| formula | symmetry | system | theory | remark | result |
|---|---|---|---|---|---|
| the gas-phase protolysis ScCp2Cl + N2H4 → Sc(NH2NH)CpCl + CpH | - | - | PBE0-D3(BJ)//ωB97X-D3(BJ) | the same calculation in ωB97M-V missed its lab check on activation energies; the saddle lies below the separated products | activation enthalpy at 298 K (from separated reactants, singlet path) 36.7 kJ/mol |
| interstitial N₂ in amorphous In-Ga-O (In:Ga = 3:1) | - | averaged over sites lining the voids | DFT (r2SCAN) | a learned potential made the glass; not checked against measurements; a lower hop is often missed; one hop doesn't show how mobile it is | lowest single-hop barrier (charge 0, N2 moves to another place) 1.87 eV |
| shorted MIM capacitor with a wurtzite AlN(0001) dielectric and Pt(111) electrodes | - | 8 cation planes thick, fcc Pt strained to fit the film, abrupt single-domain model, with 1 N added for each outermost cation at its top interface, polarized away from the top interface, planes counted from the interface that the polarization points away from | r2SCAN+rVV10 | not checked against measurements; an electrode reconstructed | out-of-plane polar cation-anion offset in cation plane 7 0.58 Å; out-of-plane polar cation-anion offset in cation plane 8 0.62 Å |
| aqueous complexation of [Mo(H₂O)₆]³⁺ with the dianion C₄H₄O₆²⁻ yielding [Mo(C₄H₄O₆)(H₂O)₃]⁺ plus 3 H₂O | - | ligand, in any protonation state: L-tartrate | ωB97M-V/SMD//B3LYP-D4 with no outer waters | this method missed its lab check; the method's mean absolute error on like measurements is 9.3 log units | log10 of the binding constant at 25 °C 18.0; standard Gibbs energy of reaction at 25 °C -102.8 kJ/mol |
| In-Zn-O in the amorphous phase (In:Zn at. ratio 2:1) | - | Zn atom (bonded to 5 O; to 4 O without the defect; 3.90 Å from the defect) at an O vacancy (charge +2; the missing O was bonded to 4 In; nearest metals In at 2.4 Å, In at 2.4 Å, In at 2.7 Å, In at 2.9 Å and Zn at 3.6 Å) | LAK on r2SCAN geometries | such values missed their lab check; a learned potential made the glass | quadrupole coupling C_Q of ⁶⁷Zn -26.5 MHz |
| Al₃GaP₄ | P4̄3m | arsenic dopant on a gallium site, chemically ordered alloy, elemental reservoirs (Δμ_i = 0 for all species) | hybrid DFT (HSE06) | not checked against measurements | formation energy with Fermi level in mid gap 2.59 eV; most stable charge with Fermi level in mid gap 1 e; formation energy with Fermi level at valence band top (charge +2) 0.55 eV; formation energy with Fermi level at valence band top (charge +1) 1.44 eV; formation energy with Fermi level at valence band top (charge 0) 2.77 eV |
| gaseous WOCl4(thf) | - | name: tetrachlorooxo(tetrahydrofuran)tungsten | G0W0@ωB97X-D3(BJ)//ωB97X-D3(BJ) | not checked against measurements | binding energy of occupied level 13 (counted from the highest, with levels of like energy grouped) 14.6 eV; binding energy of occupied level 14 (counted from the highest, with levels of like energy grouped) 14.7 eV; binding energy of occupied level 15 (counted from the highest, with levels of like energy grouped) 14.8 eV; binding energy of occupied level 16 (counted from the highest, with levels of like energy grouped) 15.1 eV; binding energy of occupied level 17 (counted from the highest, with levels of like energy grouped) 15.7 eV; binding energy of occupied level 18 (counted from the highest, with levels of like energy grouped) 15.9 eV |
| reaction Ir(C2H4)2(acac)* → Ir(C2H4)(acac)* + C2H4* on Ir(111) precovered with 7.4 Si per nm² | - | 1.61 nm² cell, acac: acetylacetonate | optB88-vdW//rev-vdW-DF2 | the same calculation in rev-vdW-DF2 missed its lab check on clean surfaces' barriers; the surface itself rearranges | activation barrier from the adsorbed reactant 1.07 eV; energy of the transition state relative to the gas-phase reactant -2.13 eV |
| α-cristobalite SiO₂(101) with a single-silanol density of 4.9 nm⁻² | - | reaction O-GaEt2* + N2H4 → O-GaEt(NHNH2)* + C2H6 (co-reactant's ligand exchange; following O-H* + GaEt3 → O-GaEt2* + C2H6; the grafted Ga is bonded to one O and one OH of the surface), 1.63 nm² surface cell | RPBE//r2SCAN+rVV10 | not checked against measurements | reaction energy (from the separated reactants to the separated products) -0.70 eV; reaction energy (from the separated reactants to the separated products, at the best site found) -0.81 eV; reaction energy (from the separated reactants to the adsorbed products, before desorption) -0.45 eV; desorption energy of the gaseous product -0.25 eV |
| hydroxylated α-Al2O3(1-102), with 4.1 terminal OH and 4.1 bridging OH per nm², after replacing 8.2 OH per nm² by F | - | 1.22 nm² cell | r2SCAN+rVV10 | a rebuilt layer, which a real surface needn't reach; from a provisional projection; the starting surface has a lower form | mean F-Al ICOHP (added F bonded to 2 Al) -5.10 eV; mean F-Al bond order ICOBI (added F bonded to 2 Al) 0.37 |
| luzonite AlGa₃As₄ | - | iron interstitial defect, chemically ordered alloy, elemental reservoirs (Δμ_i = 0 for all species) | hybrid DFT (HSE06) | a lower state may be missing; a hybrid suits this metal reservoir poorly; not checked against measurements | formation energy with Fermi level in mid gap 1.75 eV; most stable charge with Fermi level in mid gap 1 e; formation energy with Fermi level at valence band top (charge +2) 0.67 eV; formation energy with Fermi level at valence band top (charge +1) 0.91 eV; formation energy with Fermi level at valence band top (charge 0) 2.50 eV |
| amorphous In-Ga-Zn-O (In:Ga:Zn = 5:1:6) | - | H atom (neighbours Ga at 1.62 Å (which has 3 O), In at 2.13 Å (3 O); nearest O at 2.74 and 2.82 Å) at an O vacancy holding one H (charge 0; as H on metal; the missing O was bonded to 1 In, 1 Ga and 1 Zn; nearest metals Ga at 2.0 Å, In at 2.1 Å, Zn at 2.5 Å, Zn at 3.3 Å and Zn at 3.7 Å) | DFT (r2SCAN) | not checked against measurements; a learned potential made the glass; it may ionize in a larger cell; this form is never the stable one in HSE06 | isotropic ¹H hyperfine coupling 97 MHz; principal ¹H hyperfine value (smallest in size) 91.0 MHz; principal ¹H hyperfine value (middle in size) 94.0 MHz; principal ¹H hyperfine value (largest in size) 104 MHz |
| niobium arsenide | I4₁md | free-standing (112) slab, 0.68 nm thick,, asymmetric slab of 6 atomic layers, ordered F adlayer of 3.2 atoms/nm² on the Nb-terminated top surface, T = 300 K, transport along [11̄0], projected onto atomic spheres | DFT (r2SCAN) | magnetic here, unlike the bulk, perhaps spuriously; functionals differ widely on its moments; very sensitive to the Fermi level | share of the ballistic conductance (on the adsorbed F) 1.0 %; share of the ballistic conductance (layer 1 from the top, Nb) 44.0 %; share of the ballistic conductance (layer 2 from the top, As) 6.2 %; share of the ballistic conductance (layer 3 from the top, Nb) 20.9 %; share of the ballistic conductance (layer 4 from the top, As) 2.0 %; share of the ballistic conductance (layer 5 from the top, Nb) 24.3 % |
| near-surface diffusion of atomic Cl into the Ti(0001) slab | - | starting at the energetically preferred surface site and ending at the preferred site in the first 2.15 Å below the surface, 1.9 Cl atoms/nm² | r2SCAN+rVV10 + harmonic transition-state theory on rescaled rev-vdW-DF2 geometries and vibrations | not checked against measurements; magnetic, but relaxed without spin | log10 of the rate constant in s⁻¹ (200 °C) -23.9; log10 of the rate constant in s⁻¹ (300 °C) -17.6; log10 of the rate constant in s⁻¹ (400 °C) -13.1 |
| amorphous In-Zn oxide (In:Zn = 1:1) | - | O atom (bonded to 3 In; 3.22 Å from the defect) at an O vacancy holding two H (charge +2; as one H on metal and a hydroxyl; the missing O was bonded to 3 In and 1 Zn; nearest metals Zn at 1.8 Å, In at 2.2 Å, In at 2.3 Å, In at 2.8 Å and In at 3.0 Å) | DFT (r2SCAN) | not checked against measurements; a learned potential made the glass; without the cell's charged background, about 0.2 eV higher per unit of positive charge; with the core hole its sign may differ | initial-state O 1s binding-energy shift (relative to its element's mean in the defect-free film) -0.11 eV; initial-state O 1s binding-energy shift (relative to the same atom without the defect) 0.13 eV |
| hydroxylated monoclinic HfO2(-111), with 2.3 terminal OH and 2.3 bridging OH per nm² | - | surface O atom (bonded to 2 H and Hf; donating an H bond to O; 0.1 Å above the adsorbate-free surface's top heavy atom) beside intact adsorbed SnCl4, coverage 0.76 per nm² | r2SCAN+rVV10 | a bond of the surface opens | shortest bond length O-H 0.97 Å; longest bond length O-H 0.99 Å; bond length O-Hf 2.26 Å; hydrogen-bond length from H to its acceptor (donated to O) 1.72 Å |
| near-interface O vacancy complexed with 2 F atoms at a-SiO₂/β-Ga₂O₃(2̄01) | - | 1.0 Å into β-Ga₂O₃ from interface 1 | TASK | one site in one model; the same calculation in HSE06 missed its lab check | transition level above valence band of β-Ga2O3 (+1/0) 0.02 eV |
| a single Fe adatom on Ru(0001) | - | - | RPBE | the same calculation in r2SCAN+rVV10 missed its lab check on barriers | hopping diffusion barrier in the easiest direction 0.250 eV |
| the reaction MoO2(acac)2* → MoO2(acac)* + acac* on Mo(321) precovered with 16.2 B per nm² | - | 1.67 nm² cell, acac: acetylacetonate | r2SCAN+rVV10//rev-vdW-DF2 | the same calculation in rev-vdW-DF2 missed its lab check on clean surfaces' barriers; the barrier may be too high, as the path starts above the reactants' lowest state | activation barrier from the adsorbed reactant 1.92 eV; energy of the transition state relative to the gas-phase reactant -2.92 eV |
| OH/H-terminated Ge(100)-(2×1) (one of each per dimer, all OH on the same side of the dimer row) | - | Si atom (in C4H12NSi; bonded to 2 H and N, and to O of the surface) of the adsorbed product of the step O-H* + SiH2(NEt2)2 → O-SiH2(NEt2)* + HNEt2, adsorption density 0.78 nm⁻² | PBEsol ΔSCF on r2SCAN+rVV10 geometries | its lab check passed, but had no case like this; the product may have lower forms | core-level Si 2p3/2 binding energy (from the vacuum level of the adsorbate-free surface, calibrated to one measured line) 105.76 eV |
| reaction Ta((CH3)3CN)(HN(CH3)2)(NH2)* → Ta((CH3)3CN)(NH2)* + HN(CH3)2* on N-terminated ε-TaN(10-11) | - | - | harmonic transition-state theory on rev-vdW-DF2 | this method missed its lab check on barriers; the saddle is mainly another motion than the bond's breaking | log10 of the forward rate constant in s⁻¹ (200 °C) -0.1; log10 of the forward rate constant in s⁻¹ (300 °C) 2.4; log10 of the forward rate constant in s⁻¹ (400 °C) 4.2; log10 of the backward rate constant in s⁻¹ (300 °C, per site at unit coverages) -2.0 |
| vanadium aluminum carbide | P6₃/mmc | magnesium interstitial defect | DFT (r2SCAN) | not checked against measurements; it pushes an atom of Al off its site | solution energy (against bulk Mg) 4.68 eV |
| wurtzite GaN with Be on 4.17% of the cation sites and Ti on 4.17% of the cation sites | - | stress-free, one quasi-random Ga44Be2Ti2N48 cell, lowest unconstrained path found for polarization reversal in 48 formula units | DFT-PBEsol | not checked against measurements | switching barrier 106.8 meV per formula unit |
| wurtzite-structure ZnO with 8.33% of its cation sites occupied by Cd | - | (0001) layer biaxially strained by -3%, one Zn₄₄Cd₄O₄₈ quasirandom cell, no configurational averaging | r2SCAN+rVV10 | not checked against measurements | longitudinal sound speed along c at open circuit 6.88 km/s |
| vacant Si site near the boundary between HfSiO₄ and a Si(001) substrate | - | in Si, d = 8.6 Å from interface 1 (top Si(001) face/HfSiO₄), site CN = 4 (Si) | hybrid DFT (HSE06) | one site in one model; the defect moves or rebonds away from this site; not converged with the cell's size; this method missed its lab check | effective correlation energy U (charge 0) 0.53 eV; effective correlation energy U (charge -1) 0.37 eV |
| tantalum | Im3̄m | Ge randomly substituted for Ta, 6.0 for every 100 atomic sites of the perfect crystal | DFT-PBEsol | - | typical distance from Ge to the nearest Ge 3.75 Å; typical distance from Ge to the nearest Ta 2.77 Å; typical distance from Ta to the nearest Ta 2.80 Å |
| elementary step CH₃I* + * → CH₃* + I* on Pt(111) | - | - | RPBE//rev-vdW-DF2 | not checked against measurements | reaction energy (each species adsorbed separately) -1.01 eV |
| H-Si(100) surface (2×1, 1 H on each dimer atom) | - | etch step H2O2(g) → H2O (near the surface, with no covalent bond to it) + O (on the site's neighbour Si and a further Si), with the surface's Si-Si and P-Si parted (the first reaction of H2O2 near the Si-Si back bond of (*Si)2(*SiH)SiH; doped with P; P in place of a subsurface Si, two bonds from the site), 1.18 nm² supercell | rev-vdW-DF2//r2SCAN+rVV10 | r2SCAN+rVV10 missed its lab check on barriers; a state is metallic, and so sensitive to the k-mesh; another bond may react more easily; for very heavy doping, and the dopant's effect is uncertain by about 0.1 eV | activation barrier (from the adsorbed state) 0.14 eV; transition-state energy (relative to the separated reactants) -0.16 eV; reverse barrier 3.61 eV; overall barrier (largest rise from any state to a later one) 0.14 eV |
| amorphous In-Ga-Zn-O (In:Ga:Zn = 2:3:1) | - | O atom (neighbours Ga at 1.79 Å (which has 4 O), In at 2.06 Å (6 O)), undefected host, quenched structure no. 2, broadening width 1 eV, energies corrected to reproduce the experimental peak in ZnO | r2SCAN with half a core hole | such values missed their lab check; a learned potential made the glass | onset of the O K-edge absorption (where the cross-section reaches 0.25 Mb) 531.17 eV; centroid of the O K-edge absorption (over 528 to 548 eV) 538.36 eV; peak energy of the O K-edge absorption (1st of 2 peaks) 534.1 eV; peak energy of the O K-edge absorption (2nd of 2 peaks) 539.4 eV |
| amorphous InGaZnO₄ with an areal OH density of 6.9 groups/nm² | - | reaction O-H* + O-GaEt2* → (O)2GaEt* + C2H6 (later ligand exchange; following O-H* + GaEt3 → O-GaEt2* + C2H6; the grafted Ga is bonded to two O of the surface), surface cell area 1.16 nm² | r2SCAN+rVV10 | not checked against measurements; one patch of a glass that a learned potential made | reaction energy (to the separated products) 0.01 eV; reaction energy (to the adsorbed products, before desorption) 0.88 eV |
| amorphous Nb₂O₅ network | - | reaction Nb-O + HF → Nb-F + H-O of one molecule with one Nb-O bond, mean from a sample of 3 typical bonds | PBE0-D3(BJ) on r2SCAN+rVV10 geometries | barely checked against measurements; a learned potential made the glass; probably about 0.2 eV too low, to judge by coupled cluster on molecules; the search is unsure in glasses with a metal; many such bonds gave no path; at some sites the attacked bond doesn't fully break; at some sites a higher saddle may lie on the way | transition-state energy (relative to the free gas and the empty glass) 0.59 eV |
| Cu(111) surface under thermal ALD of Cu with [CuI]3 and NH₃ supplied in turn | - | doses: 10 Pa for 2 s then 100 Pa for 10 s, with 5 s purges | a mean-field microkinetic model on optB88-vdW//rev-vdW-DF2 (worse than guessing on published processes) | this model missed its lab check; growth may be false or begin too cold, as the functionals may put it too far downhill; unlimited, CVD-like growth from an endless supply of gas | net Cu growth per cycle (300 °C) 0.19 atoms/nm²; net Cu growth per cycle (400 °C) 4.2 atoms/nm² |